PBEsol+DMFT run on vanadium disulfide (P63mc, #186) finished: computed electronic band gap = 0.00 eV
r2SCAN+SOC run on Zr2CTe (P63/mmc, #194), in the unit cell of Zr2BTe finished: density of electronic states g(E) within roughly 0.2 eV on either side of the Fermi level = 0.261 states/eV per atom
r²SCAN run on Lu4S3O4 (Amm2) finished: average volume per atom = 15.9 A^3/atom
vdW-DF2 run on SrSn4Se2S3 (Imm2) (remark: doubtful: the cell and its end members may not have kept one structure) finished: energy of mixing ΔE_mix (reference states: SrSn4Se5 and SrSn4S5, both in space group Immm) = 5.938 meV atom⁻¹
HSE06 run on MgYAuGa (F-43m, #216), +1% strain applied along the [110] axis (remark: doubtful) finished: density of electronic states g(E) within roughly 0.2 eV on either side of the Fermi level = 0.304 states/eV per atom, mean magnitude of the group velocity on the Fermi surface = 8.874 10⁵ m/s
LDA run on NaGaSi (P4/nmm, #129) finished: heat of formation = -0.05 eV atom⁻¹
LDA run on TaRuNi4 (F-43m, #216) (remark: doubtful: the average over energy may be far from the value at the Fermi level itself, and can even change the other way) finished: density of electronic states g(E) within roughly 0.2 eV on either side of the Fermi level = 1.190 states/eV per atom
PBEsol run on lithium aluminum disulfide (P-4m2, #115) (remark: without LO-TO splitting) finished: highest-frequency Γ mode without LO–TO splitting = 487 1/cm
HISS run on Al7P4Sb3 (R3m, #160) finished: computed electronic band gap = 1.03 eV
LDA run on HfSn2PtS8 (C2/m, #12), -1.5% (100) biaxial strain finished: computed electronic band gap = 0.57 eV
PBEsol+SOC run on TiMnRhSi (F-43m) finished: computed electronic band gap = 0.30 eV
PET-MAD-S 1.6+D3(BJ) (machine-learned potential) run on ordered Mg0.5Cd0.5S0.5Se0.5 (P3m1, #156), +3% (0001) biaxial strain finished: average volume per atom = 26.1 A^3/atom
PBEsol run on BaInSb (P3m1, #156) (remark: doubtful) finished: average ε∞ = 24.51, directionally averaged long-wavelength refractive index = 4.951
PET-MAD-S 1.6 (machine-learned potential) run on Ba3Pb2SnS6 (C2, #5) finished: average volume per atom = 30.2 A^3/atom
MACE-MPA-0 (machine-learned potential) run on TaNb4CN4 (P3m1) finished: B0 = 357 GPa
r²SCAN run on MoPd2 (I4/mmm, #139) finished: average volume per atom = 15.1 A^3/atom
LDA run on Y2InCu3O6 (C2/m, #12) (remark: doubtful) finished: hole effective mass (harmonic mean over directions) = 3.334 m_0
PBEsol+DMFT run on Ni3In2Se2 shandite, -2.25% (11-20) biaxial strain finished: largest long-lived d-shell local moment in the paramagnetic state = 0.070 μ_B, maximum instantaneous local moment of a d shell = 0.980 μ_B, quasi-particle mass in units of the bare band mass = 1.279
MACE-MPA-0+D3(BJ) (machine-learned potential) run on ZnScGaS3Te (P1) finished: Debye temperature derived from elastic moduli = 204.1 K
MS-PBEl run on BaCuSn (P63/mmc, #194) (remark: doubtful: it includes the strain energy of another functional's geometry) finished: heat of formation = -0.39 eV atom⁻¹
r²SCAN run on NaLi5Br2I4 (Cmmm, #65) finished: heat of formation = -1.60 eV atom⁻¹
PET-OMAD-S (machine-learned potential) run on YAgSe2 (C2, #5) (remark: without LO-TO splitting) finished: highest-frequency Γ mode without LO–TO splitting = 192 1/cm
PBEsol run on ordered Mg0.5Zn0.5SiP2 (I-4, #82) finished: hole effective mass (harmonic mean over directions) = 0.304 m_0, G_VRH = 41.75 GPa, VRH-averaged elastic modulus E = 107.5 GPa, highest phonon frequency at q = 0 for the cell used in the calculation = 477.9 1/cm, energy of mixing ΔE_mix (reference states: MgSiP2 and ZnSiP2, both in space group I-42d) = 17.15 meV atom⁻¹, Poisson's ratio (Voigt–Reuss–Hill average) = 0.287
PET-OMat-S (machine-learned potential) run on TiV4Mo3 (P4/mmm, #123) finished: G_VRH = 28.38 GPa, VRH-averaged elastic modulus E = 81.07 GPa, elastic stiffness coefficient c11 = 227.8 GPa, elastic stiffness coefficient c12 = 197.1 GPa, elastic stiffness coefficient c13 = 144.8 GPa, elastic stiffness coefficient c33 = 265.1 GPa